[DFT (PBEsol)] LuBiGa2O6 (P-3m1): density = 8.201 g/cm³, mean distance to the nearest neighbour = 1.996 Å, lattice constant a = 3.490 Å, lattice constant c = 11.89 Å, mean distance from the Bi site to its 6 nearest neighbours = 2.352 Å
[DFT (PBEsol)] cubic K3FeF6 (#225): density = 2.811 g/cm³, mean distance to the nearest neighbour = 2.229 Å, lattice constant a = 8.787 Å, mean distance from the Fe site to its 6 nearest neighbours = 1.944 Å